r²SCAN gives an O atom (bonded to 2 Ga and 2 Zn; 2.78 Å from the defect) at interstitial H (charge +1; as a hydroxyl; nearest metals Zn at 2.3 Å, Ga at 2.3 Å, Zn at 2.8 Å, Ga at 2.9 Å and Ga at 3.0 Å) in amorphous In-Ga-Zn oxide (In:Ga:Zn = 1:3:2) (remark: not checked against measurements; a learned potential made the glass; includes a lasting rearrangement of the glass; without the cell's charged background, about 0.2 eV higher per unit of positive charge; with the core hole its sign may differ) an initial-state O 1s binding energy relative to the average for oxygen in the defect-free film of 0.46 eV and an initial-state chemical shift of the O 1s XPS binding energy from the same atom's defect-free value of 0.20 eV.
r2SCAN on HSE06 geometries gives Al on Si's site next to Cl on C's site in 4H-SiC (P63mc) (4H polytype, charge +1, spin 1/2, on the hexagonal site of C and the hexagonal site of Si, about Cs symmetry, nucleus: C with 4 Si at 1.88 to 1.89 Å, 4.39 Å from the atom with the most spin) (remark: in a test radical the isotropic part was over 25% off the all-electron value) an A_iso(¹³C) of 23.1 MHz and an anisotropic ¹³C HFC A_aniso (A∥ = A_iso + 2A_aniso) of 1.43 MHz.
HISS + one-dimensional multiphonon theory with HSE06 coupling gives F(N)–S(N) in hexagonal gallium mononitride (net spin moment: 1 μB for charge +2, 0 μB for charge +1) (remark: one charge is never the lowest (negative U); the pair isn't bound at some charges; such values missed their lab check badly, and real capture can be far faster) a direct multiphonon hole capture cross-section at 300 K, charge state +1 of 2.1e-19 cm².
rev-vdW-DF2//r2SCAN+rVV10 gives AlEt3 adsorbed on Si(100)-(2×1), with one NH2 and one H on each dimer, and every NH2 on the same side of the row (coverage 0.85 per nm², intact) (remark: not checked against measurements; counts from the monomer, though the vapour can be largely dimers) an E_slab+ads − E_slab − E_ads,free of -1.36 eV.
PBEsol on HSE06 geometries gives N(O)–H(i) in rock-salt magnesium monoxide (charge -1, spin 1/2, about Cs symmetry, nucleus: Mg with 1 H at 1.88 Å and 6 O at 2.08 to 2.19 Å, 1.88 Å from the atom with the most spin, mean of 2 alike) (remark: this charge is never the stable one) a ²⁵Mg nuclear quadrupole coupling constant of -1.69 MHz and a Voronoi atomic spin population ρ of 0.002 electrons.
r²SCAN predicts that Cl(i) in tetragonal Ti2N (dititanium nitride) (P42/mnm, No. 136) (energetically preferred kick-out site, Cl on the N site with the N atom pushed off-lattice, Cl coordinated by 6 Ti, HCl as Cl source, H2 as by-product) (remark: not checked against measurements; the lowest interstitial has a host atom off its site, which may take a high barrier to reach; in the undisturbed crystal it would dissolve less, bind to vacancies more strongly and perhaps move faster) has a dissolution energy neglecting zero-point vibrations of 2.54 eV and an E_sol (with ZPE) of 2.56 eV.
TASK gives interstitial H near the HfO2/InAs(001) interface, the InAs being In-terminated (7.1 Å into the InAs from interface 2, the lower cation-terminated (001) face of InAs against HfO2, bonded to 1 As at charge +1, bonded to 1 In at charge -1) (remark: one site in one model; a metastable level in HSE06; its depth differs with its charge; the same calculation in HSE06 missed its lab check) a (0/-1) charge transition level above the VBM of InAs of 0.21 eV.
r2SCAN + T-matrix and Boltzmann transport gives B(i) in zinc-blende gallium monoarsenide (1×10²⁰ cm⁻³ of defects in the -1 charge state, neglecting phonon-carrier scattering) (remark: this method missed its lab check on dopants that give free carriers; the defect's scattering is probably a little low) a mean phonon relaxation rate due to defect scattering at 0.5 THz of 0.27 ns⁻¹, a mean phonon relaxation rate due to defect scattering at 1 THz of 7.7 ns⁻¹, a mean phonon relaxation rate due to defect scattering at 1.5 THz of 86 ns⁻¹, a mean phonon relaxation rate due to defect scattering at 2 THz of 110 ns⁻¹, a mean phonon relaxation rate due to defect scattering at 3 THz of 120 ns⁻¹ and a mean phonon relaxation rate due to defect scattering at 4 THz of 77 ns⁻¹.
HSE predicts that Si(Ga)–Zn(Ga) in beta-gallium sesquioxide (charge +1, spin 1/2, on the Ga site with 4 O at a mean 1.84 Å and the Ga site with 4 O at a mean 1.84 Å, about C1 symmetry, nucleus: O with 3 Ga at 1.87 to 2.01 Å, 2.4 Å from the atom with the most spin) has an isotropic part of the ¹⁷O hyperfine tensor of -51.1 MHz, an A_dip(¹⁷O) (A∥ = A_iso + 2A_dip) of -37.4 MHz, an oxygen-17 quadrupole coupling constant (QCC) of 1.52 MHz, an asymmetry parameter η of 0.01, a Voronoi atomic spin population ρ of 0.220 electrons and a local s-channel spin population (PAW-sphere projection) of 0.008 electrons.
binary-encounter-Bethe (BEB) theory on Hartree-Fock orbitals with an ωB97M-V threshold predicts that gaseous SiMe3(NH2) (name: aminotrimethylsilane) (remark: this method missed its lab check) has a peak total electron-impact ionisation cross-section of 14.5 Å².
DD-PBE0 on HSE06 geometries gives F(O)–V(Si) in zircon-type ZrSiO4 (charge 0, spin 1/2, about Cs symmetry, nucleus: Si with 4 O at 1.62 to 1.63 Å, 3.38 Å from the atom with the most spin) (remark: the isotropic part lacks core polarization) a Si-29 contact hyperfine constant of 0.19 MHz and an anisotropic ²⁹Si hyperfine constant b (A∥ = a + 2b) of -0.38 MHz.
GGA-PBEsol gives ZrO2 (monoclinic, P21/c) with an overall Al cation-site occupancy of 6.25%, a compensating O-site vacancy fraction of 1.56% and dopants filling in sequence consecutive cation planes parallel to the polar phase's ac plane (fully relaxed Zr30Al2O63 supercell) (remark: not checked against measurements) a ΔE relative to the polar Pca2_1 phase of -48.3 meV per formula unit.
r2SCAN+rVV10 predicts that clean NbN(100) (0.78 nm^2 surface supercell) has an electronic work function of 3.18 eV.
transition-state theory with Eckart tunneling on ωB97M-V//ωB97X-D3(BJ) gives the gas-phase protolysis TaH2(CH3)Cl2 + H2 → TaH3Cl2 + CH4 (remark: this method missed its lab check on rates) a log10 of the high-pressure-limit rate constant (cm³ molecule⁻¹ s⁻¹) at 100 °C of -22.1, a log10 of the high-pressure-limit rate constant (cm³ molecule⁻¹ s⁻¹) at 200 °C of -20.0, a log10 of the high-pressure-limit rate constant (cm³ molecule⁻¹ s⁻¹) at 300 °C of -18.7 and a log10 of the high-pressure-limit rate constant (cm³ molecule⁻¹ s⁻¹) at 400 °C of -17.7.
r2SCAN-D4/SMD//B3LYP-D4 with no outer waters gives the aqueous conversion of [ReO3(C2HO4)(H2O)2] (distorted octahedral, singlet, ligand bound by 1 carboxyl O, protonated at carboxyl O) to [ReO3(C2HO4)(H2O)] (octahedral, singlet, ligand bound by 2 carboxyl O, protonated at carboxyl O) (balanced by liquid water; ligand, in any protonation state: oxalate) (remark: not checked against measurements) a ΔG⦵ at 25 °C of -11.9 kJ mol⁻¹.
LAK ΔSCF on r2SCAN geometries gives an In atom (neighbours O at 2.02, 2.07, 2.18, 2.22, 2.30 and 2.50 Å; nearest metal In at 3.00 Å) in amorphous In-Ga-Zn-O (In:Ga:Zn = 3:2:1) (defect-free, melt-quenched sample 5) (remark: not checked against measurements; a learned potential made the glass) an indium 3d core-level binding energy minus its mean value in the film without defects of -0.12 eV.
r2SCAN+rVV10 gives (Ca, Zr) co-doped layered hexagonal AlN with 8.33% Ca and 8.33% Zr on the cation sites, layers held flat (epitaxial constraint: wurtzite-phase (0001), biaxial strain -1%, single quasirandom configuration, Al40Ca4Zr4N48) a volume/cation of 20.21 Å³, a c/a of 1.459 and a σ∥ (mean in-plane stress, tensile positive) of -32.8 GPa.
GGA-PBEsol gives a lone H ad-atom on Os(0001) (remark: not checked against measurements) an adsorption energy relative to the free atom (negative = bound) of -3.050 eV.
HSE06 on r2SCAN geometries gives an O atom (bonded to 1 In and 3 Ga; 2.75 Å from the defect) at an O vacancy holding two H (charge +2; as one H on metal and a hydroxyl; the missing O was bonded to 1 In and 2 Ga; nearest metals Ga at 1.9 Å, In at 2.2 Å, Ga at 2.5 Å, Ga at 2.8 Å and Ga at 3.6 Å) in amorphous In-Ga oxide (In:Ga = 1:2) (remark: such values missed their lab check; a learned potential made the glass) a ¹⁷O quadrupolar coupling constant C_Q of 2.15 MHz.
RPBE gives a single Zr adatom on Ni(100) a d_min(adatom–Ni) at the saddle point of the lowest-energy hopping path of 2.24 Å, a perpendicular height at the transition state for the most favourable hop, referenced to the clean surface's highest atom of 1.65 Å, a Bader charge in the transition state (TS) of the easiest hop of 1.15 e and an unsigned Hirshfeld spin moment of the adatom in the transition state for the easiest hop of 0.35 Bohr magnetons.
LC-ωPBE-D3(BJ)/SMD//B3LYP-D4 predicts that the aqueous cleavage of the Si-F bond of Si(SiH3)3-F (a cluster model of silicon after a halogen's etch) by water (4 further explicit waters, in pure water, associative path) (remark: this method missed its lab check; in ωB97M-V/SMD it lies below a neighboring minimum, so is no barrier from that side) has a ΔG‡(TS2, H transfer) measured from the separated reactants at 25 °C of 72.7 kJ mol⁻¹ and a Gibbs free energy at 25 °C of the 3rd activated complex (Si-F bond scission plus 3 hydrogen transfers) minus that of the isolated reactants of 69.8 kJ mol⁻¹.
HSE06 on r2SCAN geometries predicts that an O atom (bonded to 1 Ga and 2 Zn; 3.92 Å from the defect) at interstitial H (charge -1; as a hydroxyl; nearest metals Zn at 2.2 Å, Zn at 2.4 Å, Zn at 2.5 Å, Zn at 2.6 Å and Zn at 2.7 Å) in amorphous Ga-Zn mixed oxide with a molar Ga-to-Zn ratio of 1:2 (remark: such values missed their lab check; a learned potential made the glass; metals trap two of the electrons, and in HSE06 such forms are almost never as stable as charge +1; includes a lasting rearrangement of the glass) has a ¹⁷O quadrupolar coupling constant C_Q of 3.79 MHz.
rev-vdW-DF2 predicts that the reaction Ni(iPr-amd)2(g) + 1/2 [Al(N(CH3)2)3]2(g) → NiAl(s) + 2 CH3CH(CH3)NC(CH3)NC(CH3)CH3(g) + 3/2 HN(CH3)2(g) + 3/2 CH3NCH2(g) + H2(g) (iPr-amd: N,N'-diisopropylacetamidinate) (remark: this method missed its lab check, putting depositions too far uphill) has a reaction energy without zero-point or thermal corrections of 2.95 eV, a ΔG at 200 °C with each gas at 1 bar of -1.29 eV, a ΔG at 300 °C with each gas at 1 bar of -2.07 eV and a ΔG at 400 °C with each gas at 1 bar of -2.84 eV.
r2SCAN+rVV10 predicts that the band of the umbrella of CH3 bonded to Zn (one mode per cell) at the reacting site after the step Zn(CH3)2(g) + H* → ZnCH3* + CH4(g) (at a surface P atom; with one H on each dimer) on H-covered In0.5Ga0.5P(001)-2×2 (1.3 nm² cell) (remark: the product may have lower forms) has an ω_harm of 1180 cm^-1 and a harmonic band position after H → D exchange of 922 cm^-1.